Calculated properties

When an O atom (bonded to 1 In, 1 Ga and 1 Zn; 3.19 Å from the defect) at an O vacancy holding one H (charge -1; as H on metal; the missing O was bonded to 2 In and 2 Zn; nearest metals In at 2.0 Å, Zn at 2.0 Å, In at 2.5 Å, Zn at 2.8 Å and Ga at 3.6 Å) in a-InGaZnO₄ is calculated with HSE06 on r2SCAN geometries (remark: such values missed their lab check; a learned potential made the glass; it may ionize in a larger cell; metals trap two of the electrons, and in HSE06 such forms are almost never as stable as charge +1), the NQCC C_Q for ¹⁷O is 5.20 MHz.